Q: What does MACE-MPA-0 (machine-learned potential) give for a Cu<sub>Ni</sub> center in Pt<sub>2</sub>PdNiSi<sub>4</sub> (space group Pm) (1 of 4 replaced)?
A: The substitutional energy is 1.23 eV.

Task: estimate the r2SCAN result for Pt substituting for Fe in Ni3Fe (space group I4/mmm) (1 in 8) (remark: doubtful: it includes the strain energy of another functional's geometry).
Answer: substitutional energy 0.14 eV

Q: What does BLYP give for an O<sub>N</sub> center in Ba<sub>6</sub>N<sub>2</sub>SbBi (space group P-6m2) (1 of 6 replaced) (remark: doubtful)?
A: The substitutional energy is -3.12 eV.

Task: estimate the PET-OMat-S (machine-learned potential) result for a Ge<sub>Ga</sub> center in InGaO<sub>3</sub> (space group P6<sub>3</sub>/mmc) (1 of 6 replaced).
Answer: substitutional energy 1.35 eV

Task: estimate the PBE result for a Se<sub>As</sub> center in CuAu-I ordered InGaAs<sub>2</sub> (space group P-4m2) (1 of 16 replaced).
Answer: substitutional energy -0.01 eV

Q: What does PBE give for a Sn<sub>In</sub> center (site 2 of 4) in ScIn<sub>4</sub>GaN<sub>6</sub> (space group P3m1) (1 of 12 replaced) (remark: doubtful: it includes the strain energy of another functional's geometry)?
A: The substitutional energy is 0.41 eV.

Q: What does MACE-MPA-0+D3(BJ) (machine-learned potential) give for Sb substituting for Ge in Ge3Si3N8 (space group P-6) (1 in 6)?
A: The substitutional energy is 2.91 eV.

Q: What does r²SCAN+D3(BJ) give for an As<sub>Te</sub> center in t-Te (1 of 27 replaced) (remark: doubtful: it includes the strain energy of another functional's geometry)?
A: The substitutional energy is 0.32 eV.

Task: estimate the LAK result for a P<sub>S</sub> center (4-fold site) in Co<sub>9</sub>S<sub>8</sub> (space group I4/mmm) (1 of 16 replaced) (remark: doubtful: it includes the strain energy of another functional's geometry).
Answer: substitutional energy 0.66 eV

Task: estimate the r2SCAN result for a B<sub>Ge</sub> center (site 2 of 2) in R8 Ge (1 of 32 replaced).
Answer: substitutional energy 1.34 eV

Task: estimate the r2SCAN result for a Te<sub>Sb</sub> center in Al<sub>4</sub>As<sub>3</sub>Sb (space group Pmm2) (1 of 4 replaced).
Answer: substitutional energy 0.56 eV

Q: What does PET-OMat-S (machine-learned potential) give for an As<sub>Te</sub> center (site 1 of 6) in W<sub>2</sub>SeTe<sub>3</sub> (space group Pm) (1 of 12 replaced) (remark: doubtful: it includes the strain energy of another functional's geometry)?
A: The substitutional energy is 0.64 eV.

Q: What does PBE give for Sn substituting for Ga in Cu2InGaSe4 (space group I-4) (1 in 4)?
A: The substitutional energy is 1.14 eV.

Task: estimate the RPBE result for a Te<sub>Br</sub> center in Li<sub>4</sub>Cl<sub>3</sub>Br (space group Cmmm) (1 of 4 replaced) (remark: doubtful: it includes the strain energy of another functional's geometry).
Answer: substitutional energy 3.11 eV

Q: What does PBE+D3(BJ) give for Cl substituting for Te in In4TeSeS2 (space group P3m1) (1 in 4)?
A: The substitutional energy is -0.47 eV.

Q: What does PW91 give for a Ti<sub>In</sub> center in InAl<sub>3</sub>N<sub>4</sub> (space group P3m1) (1 of 4 replaced)?
A: The substitutional energy is -2.94 eV.

Task: estimate the r2SCAN result for a Sb<sub>Te</sub> center in Cd<sub>4</sub>Se<sub>3</sub>Te (space group P4/mmm) (1 of 4 replaced) (remark: doubtful).
Answer: substitutional energy 1.26 eV

Task: estimate the PBEsol result for P substituting for As in Na3AsSe3 (space group P213) (1 in 4).
Answer: substitutional energy 0.09 eV

Task: estimate the PBEsol result for a Ga<sub>Si</sub> center (site 4 of 5) in TaSi<sub>5</sub>C<sub>6</sub> (space group P3m1) (1 of 20 replaced).
Answer: substitutional energy 1.72 eV

Q: What does LDA give for a Ge<sub>As</sub> center in SrAg<sub>4</sub>AsSb (space group R3m) (1 of 4 replaced) (remark: doubtful: it includes the strain energy of another functional's geometry)?
A: The substitutional energy is 0.51 eV.

Task: estimate the r²SCAN+D3(BJ) result for I substituting for Se in ZrTiS3Se (space group P3m1) (1 in 4).
Answer: substitutional energy 0.05 eV

Task: estimate the PBEsol result for a Cd<sub>In</sub> center (site 4 of 4) in In<sub>2</sub>AlSb<sub>3</sub> (space group P3m1) (1 of 12 replaced).
Answer: substitutional energy 0.36 eV

Q: What does r2SCAN give for an In<sub>Al</sub> center in GaAlPAs (space group R3m) (1 of 7 replaced)?
A: The substitutional energy is 0.80 eV.

Task: estimate the PBE result for P substituting for S (site 4 of 6) in Be2Zn6S6TeSe (space group Pm) (1 in 12) (remark: doubtful: it includes the strain energy of another functional's geometry).
Answer: substitutional energy 1.72 eV

Task: estimate the PBE+D3(BJ) result for a P<sub>S</sub> center in 2H-WS<sub>2</sub> (+2% biaxial strain in the (0001) plane, 1/16 doping).
Answer: substitutional energy 1.72 eV

Task: estimate the SevenNet-l3i5+D3(BJ) (machine-learned potential) result for Cl substituting for S (site 3 of 3) in Hf3Zr2S3Se7 (space group P3m1) (1 in 9).
Answer: substitutional energy -0.30 eV

Q: What does PET-OMat-S (machine-learned potential) give for a Ga<sub>Ti</sub> center in cubic SrTiO<sub>3</sub> (1 of 8 replaced)?
A: The substitutional energy is 5.21 eV.

Q: What does vdW-DF2 give for Cl substituting for O (site 2 of 7) in LaTa3O9 (space group C2/m) (1 in 18) (remark: doubtful: it includes the strain energy of another functional's geometry)?
A: The substitutional energy is 3.35 eV.

Q: What does PBEsol give for a N<sub>O</sub> center (4-fold site) in KNaTa<sub>2</sub>O<sub>6</sub> (space group P4/mmm) (1 of 24 replaced)?
A: The substitutional energy is 5.24 eV.

Q: What does PBE give for a P<sub>O</sub> center (next to 2 Nb and 1 Ta) in TaNbO<sub>5</sub> (space group Pmn2<sub>1</sub>) (1 of 20 replaced)?
A: The substitutional energy is 6.25 eV.

Task: estimate the optB86b-vdW result for an I<sub>Se</sub> center (site 3 of 3) in In<sub>2</sub>Ga<sub>2</sub>Se<sub>3</sub>Te (space group P3m1) (1 of 12 replaced) (remark: doubtful: it includes the strain energy of another functional's geometry).
Answer: substitutional energy 0.68 eV

Task: estimate the PET-OMat-S (machine-learned potential) result for a Cu<sub>Co</sub> center in CsCo<sub>2</sub>As<sub>2</sub> (space group I4/mmm) (1 of 10 replaced).
Answer: substitutional energy 0.93 eV